formula, symmetry, system, method, remark, "+1/-1 charge-state transition energy at the dislocation core, referenced to the bulk valence band edge [eV]", (0/-1) transition level above the bulk valence band maximum for the defect in bulk material [eV]
silicon carbide, No. 216, "scandium on the silicon sublattice at the Si-core 30° Shockley partial dislocation, Burgers vector 1/6⟨112⟩, line along ⟨110⟩, glide plane (111), core structure: glide set, with its core atoms paired along the line, one defect per 12.3 Å of line", DFT (r2SCAN), not checked against measurements, 1.06, 0.31